First-principles data

r2SCAN+rVV10 gives a Ga interstitial in Cd₄SeS₃ (Pmn2₁, orthorhombic) a relaxation volume of one Ga interstitial of 21.9 Å³ and a net spin moment change of the simulation cell after inserting one gallium atom of 0.00 μB. DFT (r2SCAN) gives a Ga interstitial in ThFeAsN (P4/nmm, tetragonal) a relaxation volume of one Ga interstitial of 24.8 Å³ and a net spin moment change of the simulation cell after inserting one gallium atom of 1 μB. DFT (r2SCAN) predicts that a Ga interstitial in VS (P6₃/mmc, hexagonal) has a relaxation volume of one Ga interstitial of 27.5 Å³ and a net spin moment change of the simulation cell after inserting one gallium atom of 1 μB.